We ran r2SCAN meta-GGA on an O atom (bonded to 1 In, 1 Ga and 2 Zn; 3.20 Å from the defect) at an O vacancy holding two H (charge 0; as two H on metals; the missing O was bonded to 3 In and 1 Ga; nearest metals Ga at 1.7 Å, In at 2.1 Å, In at 2.3 Å, In at 2.6 Å and Zn at 3.4 Å) in a-InGaZnO4 (remark: not checked against measurements; a learned potential made the glass; with the core hole its sign may differ) and found that its initial-state O 1s core-level shift (CLS) from the mean O binding energy in the defect-free film is 0.19 eV and its initial-state ΔBE(O 1s) vs. the same atom without the defect is 0.16 eV.